Simulation summary

| compound | space group | functional | result |
|---|---|---|---|
| In4AsP3 | Amm2 | r²SCAN | energy of formation -0.38 eV/atom |
| magnesium iron oxide (Mg₂Fe₂O₅) | Cmcm, no. 63 | r²SCAN | net moment 0.00 μB/atom |